Relaxed structures from a DFT study of atomic H adsorbed on Si-terminated PtSi(011) (axes b < a < c) precovered with 2.5 H per nm²

They can include metastable forms and reference structures, such as a clean host or a free molecule. Learned potentials proposed many of the starting structures, and made any amorphous part.

A slab (H5Pt48Si48), relaxed in rev-vdW-DF2 with the first 48 atoms held:
101
Lattice="13.2958 0 0 -5.9615 11.8844 0 0 0 22.5" pbc="T T F"
Si 6.135 1.099 6
Si 12.101 1.52 6
Si 1.321 4.07 6
Si 7.286 4.491 6
Si -3.494 7.041 6
Si 2.472 7.462 6
Si 4.988 10.012 6
Si -2.342 10.433 6
Pt 3.877 0.831 6.859
Pt 8.06 2.352 6.859
Pt -0.938 3.802 6.859
Pt 3.245 5.323 6.859
Pt 7.544 6.773 6.859
Pt -1.569 8.294 6.859
Pt 2.729 9.744 6.859
Pt 6.912 11.265 6.859
Pt 10.164 0.376 7.21
Pt 1.167 1.826 7.21
Pt 5.35 3.347 7.21
Pt 9.648 4.797 7.21
Pt 0.535 6.318 7.21
Pt 4.834 7.768 7.21
Pt -4.279 9.289 7.21
Pt 0.019 10.739 7.21
Si 7.906 0.108 8.069
Si 10.422 2.658 8.069
Si 3.091 3.079 8.069
Si 5.607 5.629 8.069
Si -1.723 6.051 8.069
Si 0.793 8.601 8.069
Si 6.758 9.022 8.069
Si -4.021 11.572 8.069
Si 4.608 0.151 9.099
Si 7.124 2.701 9.099
Si -0.206 3.122 9.099
Si 2.31 5.672 9.099
Si 8.275 6.093 9.099
Si -2.505 8.643 9.099
Si 3.461 9.065 9.099
Si 5.977 11.615 9.099
Pt 0.567 0.984 9.958
Pt 4.866 2.433 9.958
Pt 9.049 3.955 9.958
Pt 0.051 5.405 9.958
Pt 4.234 6.926 9.958
Pt 8.533 8.376 9.958
Pt -0.58 9.897 9.958
Pt 3.719 11.347 9.958
Pt 6.942 0.471 10.265
Pt 11.184 1.958 10.266
Pt 2.124 3.445 10.263
Pt 6.361 4.936 10.262
Pt -2.686 6.414 10.268
Pt 1.554 7.898 10.264
Pt 5.801 9.381 10.258
Pt -3.27 10.875 10.257
Si 2.831 1.296 11.095
Si 8.94 1.646 11.081
Si -1.956 4.265 11.081
Si 4.121 4.616 11.11
Si 6.509 7.239 11.122
Si -0.689 7.587 11.075
Si 1.709 10.209 11.076
Si 7.791 10.547 11.12
Si -0.429 1.196 12.283
Si 5.527 1.619 12.284
Si 8.057 4.173 12.306
Si 0.721 4.591 12.308
Si 3.23 7.149 12.273
Si 9.189 7.558 12.275
Si -1.568 10.101 12.299
Si 4.373 10.552 12.309
Pt 5.718 3.932 13.027
Pt 0.886 6.901 13.046
Pt 5.204 8.364 13.04
Pt -3.901 9.867 13.024
Pt 10.517 0.97 13.055
Pt 1.55 2.401 13.091
Pt 10.04 5.36 13.05
Pt 0.397 11.307 13.061
Pt 3.575 0.401 13.165
Pt 7.832 1.877 13.164
Pt -1.232 3.375 13.159
Pt 3.02 4.875 13.213
Pt 7.245 6.346 13.201
Pt -1.795 7.81 13.157
Pt 2.415 9.321 13.154
Pt 6.683 10.8 13.208
Si 1.3 0.143 14.145
Si 3.813 2.717 14.101
Si 9.794 3.12 14.117
Si -1.003 5.675 14.121
Si 4.96 6.095 14.143
Si 0.157 9.051 14.118
Si 2.656 11.621 14.115
Si 7.477 8.644 14.162
H 4.085 2.53 15.559
H 9.492 3.278 15.575
H -0.738 5.486 15.582
H -0.135 9.203 15.578
H 2.921 11.423 15.575

A slab (H5Pt48Si48), relaxed in rev-vdW-DF2 with the first 48 atoms held:
101
Lattice="13.2958 0 0 -5.9615 11.8844 0 0 0 22.5" pbc="T T F"
Si 6.135 1.099 6
Si 12.101 1.52 6
Si 1.321 4.07 6
Si 7.286 4.491 6
Si -3.494 7.041 6
Si 2.472 7.462 6
Si 4.988 10.012 6
Si -2.342 10.433 6
Pt 3.877 0.831 6.859
Pt 8.06 2.352 6.859
Pt -0.938 3.802 6.859
Pt 3.245 5.323 6.859
Pt 7.544 6.773 6.859
Pt -1.569 8.294 6.859
Pt 2.729 9.744 6.859
Pt 6.912 11.265 6.859
Pt 10.164 0.376 7.21
Pt 1.167 1.826 7.21
Pt 5.35 3.347 7.21
Pt 9.648 4.797 7.21
Pt 0.535 6.318 7.21
Pt 4.834 7.768 7.21
Pt -4.279 9.289 7.21
Pt 0.019 10.739 7.21
Si 7.906 0.108 8.069
Si 10.422 2.658 8.069
Si 3.091 3.079 8.069
Si 5.607 5.629 8.069
Si -1.723 6.051 8.069
Si 0.793 8.601 8.069
Si 6.758 9.022 8.069
Si -4.021 11.572 8.069
Si 4.608 0.151 9.099
Si 7.124 2.701 9.099
Si -0.206 3.122 9.099
Si 2.31 5.672 9.099
Si 8.275 6.093 9.099
Si -2.505 8.643 9.099
Si 3.461 9.065 9.099
Si 5.977 11.615 9.099
Pt 0.567 0.984 9.958
Pt 4.866 2.433 9.958
Pt 9.049 3.955 9.958
Pt 0.051 5.405 9.958
Pt 4.234 6.926 9.958
Pt 8.533 8.376 9.958
Pt -0.58 9.897 9.958
Pt 3.719 11.347 9.958
Pt 6.942 0.473 10.264
Pt 11.186 1.957 10.267
Pt 2.127 3.442 10.271
Pt 6.366 4.929 10.263
Pt -2.679 6.409 10.261
Pt 1.544 7.904 10.256
Pt 5.79 9.388 10.265
Pt -3.269 10.877 10.263
Si 2.836 1.295 11.095
Si 8.941 1.644 11.08
Si -1.959 4.268 11.111
Si 4.124 4.615 11.075
Si 6.521 7.242 11.077
Si -0.687 7.575 11.119
Si 1.69 10.208 11.099
Si 7.785 10.561 11.115
Si -0.433 1.214 12.291
Si 5.526 1.621 12.301
Si 8.041 4.172 12.287
Si 0.711 4.595 12.278
Si 3.252 7.139 12.298
Si 9.19 7.573 12.297
Si -1.559 10.105 12.285
Si 4.395 10.543 12.303
Pt 10.522 0.97 13.05
Pt 10.018 5.382 13.03
Pt 0.92 6.903 13.029
Pt -3.908 9.877 13.021
Pt 1.546 2.403 13.088
Pt 5.702 3.933 13.052
Pt 5.219 8.347 13.07
Pt 0.407 11.316 13.091
Pt 3.574 0.397 13.159
Pt 7.834 1.888 13.167
Pt -1.228 3.388 13.203
Pt 3.018 4.849 13.157
Pt 7.23 6.351 13.157
Pt -1.796 7.819 13.206
Pt 2.434 9.32 13.168
Pt 6.693 10.817 13.222
Si 1.298 0.156 14.131
Si 3.813 2.713 14.112
Si 9.79 3.127 14.108
Si -1.006 5.664 14.15
Si 4.971 6.083 14.118
Si 7.474 8.654 14.108
Si 0.158 9.056 14.144
Si 2.672 11.632 14.114
H 4.073 2.503 15.571
H 9.506 3.299 15.568
H 4.681 6.227 15.581
H 7.774 8.468 15.562
H 2.93 11.425 15.574

A slab (H5Pt48Si48), relaxed in rev-vdW-DF2 with the first 48 atoms held:
101
Lattice="13.2958 0 0 -5.9615 11.8844 0 0 0 22.5" pbc="T T F"
Si 6.135 1.099 6
Si 12.101 1.52 6
Si 1.321 4.07 6
Si 7.286 4.491 6
Si -3.494 7.041 6
Si 2.472 7.462 6
Si 4.988 10.012 6
Si -2.342 10.433 6
Pt 3.877 0.831 6.859
Pt 8.06 2.352 6.859
Pt -0.938 3.802 6.859
Pt 3.245 5.323 6.859
Pt 7.544 6.773 6.859
Pt -1.569 8.294 6.859
Pt 2.729 9.744 6.859
Pt 6.912 11.265 6.859
Pt 10.164 0.376 7.21
Pt 1.167 1.826 7.21
Pt 5.35 3.347 7.21
Pt 9.648 4.797 7.21
Pt 0.535 6.318 7.21
Pt 4.834 7.768 7.21
Pt -4.279 9.289 7.21
Pt 0.019 10.739 7.21
Si 7.906 0.108 8.069
Si 10.422 2.658 8.069
Si 3.091 3.079 8.069
Si 5.607 5.629 8.069
Si -1.723 6.051 8.069
Si 0.793 8.601 8.069
Si 6.758 9.022 8.069
Si -4.021 11.572 8.069
Si 4.608 0.151 9.099
Si 7.124 2.701 9.099
Si -0.206 3.122 9.099
Si 2.31 5.672 9.099
Si 8.275 6.093 9.099
Si -2.505 8.643 9.099
Si 3.461 9.065 9.099
Si 5.977 11.615 9.099
Pt 0.567 0.984 9.958
Pt 4.866 2.433 9.958
Pt 9.049 3.955 9.958
Pt 0.051 5.405 9.958
Pt 4.234 6.926 9.958
Pt 8.533 8.376 9.958
Pt -0.58 9.897 9.958
Pt 3.719 11.347 9.958
Pt 6.942 0.468 10.262
Pt 11.177 1.963 10.258
Pt 2.129 3.441 10.265
Pt 6.364 4.933 10.259
Pt -2.687 6.413 10.262
Pt 1.549 7.906 10.261
Pt 5.801 9.382 10.265
Pt -3.255 10.872 10.265
Si 2.86 1.296 11.08
Si 8.937 1.643 11.106
Si -1.976 4.267 11.098
Si 4.127 4.612 11.11
Si 6.509 7.235 11.097
Si -0.693 7.587 11.111
Si 1.691 10.209 11.094
Si 7.798 10.557 11.077
Si -0.401 1.188 12.299
Si 5.549 1.611 12.301
Si 8.09 4.165 12.285
Si 0.74 4.581 12.297
Si 3.274 7.129 12.285
Si 9.221 7.563 12.309
Si -1.558 10.111 12.285
Si 4.394 10.523 12.291
Pt 10.552 0.951 13.015
Pt 5.742 3.921 13.013
Pt 0.926 6.891 13.004
Pt -3.907 9.874 13.045
Pt 1.568 2.391 13.066
Pt 10.05 5.377 13.101
Pt 5.232 8.338 13.098
Pt 0.416 11.312 13.096
Pt 3.591 0.402 13.155
Pt 7.852 1.89 13.213
Pt -1.229 3.368 13.164
Pt 3.043 4.851 13.215
Pt 7.258 6.338 13.158
Pt -1.775 7.839 13.222
Pt 2.44 9.305 13.156
Pt 6.701 10.786 13.165
Si 1.329 0.136 14.121
Si 3.831 2.699 14.111
Si 9.795 3.105 14.137
Si -0.976 5.684 14.103
Si 4.985 6.075 14.136
Si 7.503 8.65 14.113
Si 0.168 9.053 14.131
Si 2.684 11.621 14.102
H 1.029 0.29 15.58
H 4.121 2.529 15.568
H -0.684 5.495 15.557
H 7.766 8.442 15.57
H 2.964 11.433 15.558

A slab (H5Pt48Si48), relaxed in rev-vdW-DF2 with the first 48 atoms held:
101
Lattice="13.2958 0 0 -5.9615 11.8844 0 0 0 22.5" pbc="T T F"
Si 6.135 1.099 6
Si 12.101 1.52 6
Si 1.321 4.07 6
Si 7.286 4.491 6
Si -3.494 7.041 6
Si 2.472 7.462 6
Si 4.988 10.012 6
Si -2.342 10.433 6
Pt 3.877 0.831 6.859
Pt 8.06 2.352 6.859
Pt -0.938 3.802 6.859
Pt 3.245 5.323 6.859
Pt 7.544 6.773 6.859
Pt -1.569 8.294 6.859
Pt 2.729 9.744 6.859
Pt 6.912 11.265 6.859
Pt 10.164 0.376 7.21
Pt 1.167 1.826 7.21
Pt 5.35 3.347 7.21
Pt 9.648 4.797 7.21
Pt 0.535 6.318 7.21
Pt 4.834 7.768 7.21
Pt -4.279 9.289 7.21
Pt 0.019 10.739 7.21
Si 7.906 0.108 8.069
Si 10.422 2.658 8.069
Si 3.091 3.079 8.069
Si 5.607 5.629 8.069
Si -1.723 6.051 8.069
Si 0.793 8.601 8.069
Si 6.758 9.022 8.069
Si -4.021 11.572 8.069
Si 4.608 0.151 9.099
Si 7.124 2.701 9.099
Si -0.206 3.122 9.099
Si 2.31 5.672 9.099
Si 8.275 6.093 9.099
Si -2.505 8.643 9.099
Si 3.461 9.065 9.099
Si 5.977 11.615 9.099
Pt 0.567 0.984 9.958
Pt 4.866 2.433 9.958
Pt 9.049 3.955 9.958
Pt 0.051 5.405 9.958
Pt 4.234 6.926 9.958
Pt 8.533 8.376 9.958
Pt -0.58 9.897 9.958
Pt 3.719 11.347 9.958
Pt 6.936 0.479 10.264
Pt 11.176 1.959 10.265
Pt 2.13 3.443 10.262
Pt 6.361 4.928 10.262
Pt -2.686 6.415 10.26
Pt 1.544 7.905 10.265
Pt 5.797 9.385 10.258
Pt -3.265 10.872 10.262
Si 2.851 1.296 11.111
Si 8.93 1.651 11.08
Si -1.969 4.271 11.11
Si 4.127 4.602 11.095
Si 6.516 7.239 11.106
Si -0.692 7.575 11.098
Si 1.698 10.217 11.077
Si 7.794 10.545 11.099
Si -0.478 1.228 12.297
Si 5.495 1.653 12.284
Si 8.007 4.196 12.3
Si 0.664 4.635 12.284
Si 3.194 7.158 12.292
Si 9.151 7.611 12.285
Si -1.616 10.146 12.309
Si 4.336 10.571 12.299
Pt 1.503 2.431 13.005
Pt 9.985 5.404 13.014
Pt 5.174 8.371 13.015
Pt 0.375 11.332 13.044
Pt 10.49 0.986 13.065
Pt 5.684 3.957 13.097
Pt 0.866 6.927 13.1
Pt -3.941 9.906 13.103
Pt 3.562 0.44 13.223
Pt 7.804 1.902 13.155
Pt -1.269 3.407 13.215
Pt 2.981 4.865 13.157
Pt 7.224 6.378 13.213
Pt -1.831 7.841 13.16
Pt 2.395 9.337 13.164
Pt 6.654 10.808 13.165
Si 1.277 0.188 14.102
Si 3.775 2.722 14.132
Si 9.75 3.145 14.11
Si -1.046 5.691 14.135
Si 4.944 6.121 14.102
Si 7.437 8.66 14.137
Si 0.127 9.097 14.113
Si 2.618 11.645 14.119
H 0.974 0.369 15.555
H 9.464 3.327 15.567
H 4.646 6.29 15.557
H -0.176 9.241 15.571
H 2.895 11.443 15.577
